## Nb₂GeB₂ (space group Pmmn)
the RPA on the rivals' mixture (on r2SCAN's orbitals) results
RPA energy relative to competing phases: 72 meV atom⁻¹

## KTh₂(AsO₄)₃ (space group C2/c)
r2SCAN results
E_form: -2.5 eV per atom

## CsPt₅InTe₂ (space group P4/mmm)
r2SCAN results
specific surface energy of the easiest face in its most favourable termination: 0.26 J/m²

## Zr₂S (space group Pnma)
r2SCAN+rVV10 results
E_form: -1.3 eV per atom

## Zn₁₅Sn₈GeO₃₂ (space group C2/m)
r2SCANh results
theoretical band-gap energy: 1.1 eV

## ZnS2 (space group Pa-3), neutral Zn vacancy, Zn-rich
r2SCAN results
defect formation energy: 2.4 eV

## SrYSc₄Ga₂Si₂S₂ (space group Pmmn)
r2SCAN results
specific surface energy of the easiest face in its most favourable termination: 0.40 J/m²
work function ϕ of the energetically favoured termination of the easiest-to-form crystal face: 1.47 eV

## MnPd₂Zn (space group I4/mmm)
r2SCAN results
maximum magnetic moment on an individual atom: 4.10 μ_B
J_s: 0.00 T
absolute spin polarisation at the Fermi level: 0.00 %
energy advantage of parallel spin alignment over the best alternative arrangement: -66 meV per magnetic atom

## MgWRuOs (space group F4̄3m), (110) facet
r2SCAN results
work function Φ: 4.5 eV

## ordered Hf₂.₅Zr₀.₅S₄ (space group Cm)
r2SCAN results
volume: 19 Å^3/atom

## ScZr₃Mn₂Al₆ (space group P3m1)
r2SCAN results
volume: 18 Å^3/atom

## Tl₄ScIn₃S₈ (space group Cc)
r2SCAN results
volume: 28 Å^3/atom